Calculations on MoWO6 (P21, No. 4) with r²SCAN yield a d_min(W–first shell) of 1.771 Å and a longest W bond length in the first coordination shell of 2.168 Å.
With r²SCAN, we obtain for HfWTi2Si4 (Pm) a d_min(W–first shell) of 2.556 Å and a longest W bond length in the first coordination shell of 2.684 Å.
Calculations on W3SnSe5Te3 (Pm) with PBE+D3(BJ) yield a d_min(W–first shell) of 2.519 Å and a longest W bond length in the first coordination shell of 2.762 Å.
With r²SCAN, we obtain for MoW2Nb2 (Cm, No. 8) a d_min(W–first shell) of 2.758 Å and a longest W bond length in the first coordination shell of 2.799 Å.
Calculations on MoW3Te8 (Pm, No. 6) with PBE+D3(BJ) yield a d_min(W–first shell) of 2.713 Å and a longest W bond length in the first coordination shell of 2.851 Å.
Calculations on W2MoSi4Ge2 (C2) with GGA-PBE yield a d_min(W–first shell) of 2.595 Å and a longest W bond length in the first coordination shell of 2.749 Å.
With GGA-PBEsol, we obtain for TaWC2 (C2/m) a d_min(W–first shell) of 2.145 Å and a longest W bond length in the first coordination shell of 2.267 Å.
Calculations on MoW3Si8 (C2/m, No. 12) with GGA-PBEsol yield a d_min(W–first shell) of 2.607 Å and a longest W bond length in the first coordination shell of 2.619 Å.